Crystal, Space group, Functional, E_f [eV atom⁻¹]
La₃MoO₇, P2₁2₁2₁, r²SCAN+U, -3.32
YMnFeO₄, P2/m, DFT-r2SCAN, -2.55
Rh₃TlAl₂, P4/mmm, DFT-PBEsol, -0.69
CoRuAu, P3m1, DFT-r2SCAN, 0.20